HSE06 gives monoclinic Ge2HfN8Si3 (#9) an electron effective mass m* of 0.42 m₀.

r²SCAN predicts that rhombohedral Ni2PtSc4Sn (#166) (at the lattice parameters of Sc4PtNi2Ga) has an average nearest-neighbor distance of 2.723 Å and a mean Sn-site bond distance (CN = 14) of 2.980 Å.